The reaction O-H* + Hf(NMe2)4 → O-Hf(NMe2)3* + HNMe2 (Hf(NMe2)4 = tetrakis(dimethylamido)hafnium) at a full inhibitor layer of pinacolborane (bound by HBpin + H* → BC6H12O2* + H2; 3.3 per nm²), less one molecule per cell, on a-HfO2 with an OH site density of 6.7 sites/nm² (1.19 nm² cell) was studied in ωB97M-V//r2SCAN+rVV10 (remark: not checked against measurements; a surface atom is drawn up, over an unknown barrier; an unconfirmed saddle; one patch of a glass that a learned potential made), where its apparent barrier (transition state vs. separated reactants) equals 1.65 eV, its activation barrier from the adsorbed state equals 2.73 eV and its ΔE_TS, inhibited minus uninhibited surface, each at its best site equals 3.78 eV. The reaction [C2H2N3]* + Mo(CO)6 → [C2H2N3]Mo(CO)5* + CO at a full inhibitor layer of 1,2,4-triazole (bound by triazole → C2H2N3* + ½ H2; 5.6 per nm²) on pristine TiN(100) (1.78 nm² cell, gas at 10 Pa) was studied in transition-state theory on r2SCAN+rVV10 (remark: not checked against measurements; from a constrained structure, not a true saddle; with estimated vibrations), where its Arrhenius E_a of the reaction from the adsorbed state at 250 °C equals 1.17 eV, its log10(A / s⁻¹) for the reaction from the adsorbed state at 250 °C equals 10.6, its log10 of the rate constant from the adsorbed state in s⁻¹ at 250 °C equals -0.6, its log10 of the back-reaction rate constant in s⁻¹ at 250 °C equals 5.4 and its log10 of the reactive sticking probability at 250 °C equals -11.7. The reaction O-[C3H9Si]* + AlHMe2 → O-AlHMe* + [C3H9Si]Me (AlHMe2 = hydridodimethylaluminium) at a full inhibitor layer of (dimethylamino)trimethylsilane (bound by SiMe3(NMe2) + H* → SiC3H9* + C2H7N; 2.8 per nm²), less one molecule per cell, on a-SiO2 with an OH site density of 4.1 sites/nm² (1.45 nm² cell) was studied in rev-vdW-DF2//r2SCAN+rVV10 (remark: not checked against measurements; one patch of a glass that a learned potential made; the slab has a lower form), where its apparent barrier (transition state vs. separated reactants) equals 0.82 eV, its activation barrier from the adsorbed state equals 1.65 eV, its energy of the adsorbed products relative to the separated reactants equals -0.30 eV and its net reaction energy with reactants and products at infinite separation equals -0.52 eV. Within transition-state theory on rev-vdW-DF2//r2SCAN+rVV10, the reaction Hf(NMe2)4 → C8H23HfN4* + H* (by C-H scission; Hf(NMe2)4 = tetrakis(dimethylamido)hafnium) on Ru(10-10) (clean surface) (0.92 nm² cell, gas at 10 Pa) (remark: this method missed its lab check on sticking probabilities; crowded by its periodic images; its electronic state is in doubt; r2SCAN+rVV10's magnetism here may be an artefact) is found to have an Arrhenius E_a of the reaction from the adsorbed state at 250 °C of 0.18 eV, a log10 of the rate constant from the adsorbed state in s⁻¹ at 250 °C of 11.3, a log10 of the back-reaction rate constant in s⁻¹ at 250 °C of 5.8 and a log10 of the reactive sticking probability at 250 °C of 0.0.